DFT results

Calculations on an M-phase (P21/c) Hf₀.₅Zr₀.₅O₂ (001) film with 6 layers of metal ions and vacuum on both sides (Hf and Zr in alternate planes, 2×1 cell, bare, doped with 2 N for O and 1 O vacancy per 53 Å² cell, dopants in the second cation layer at the face with the lower vacuum level before doping) with LDA on r2SCAN+rVV10 geometries (remark: the same calculation in r2SCAN+rVV10 missed its lab check; the doped film is only metastable with the dopants in the middle) yield a seg. energy w.r.t. film centre (negative = favourable) of -0.021 eV per N.